When Na2Ga2OSe3 in C2 is calculated with MACE-MPA-0+D3(BJ) (machine-learned potential), the volume is 21.7 Å³/atom.

When monoclinic WP2 (+3% strain applied along the [100] axis) is calculated with r²SCAN, the lowest optical phonon at the zone centre (negative if imaginary) is 126.3 cm⁻¹.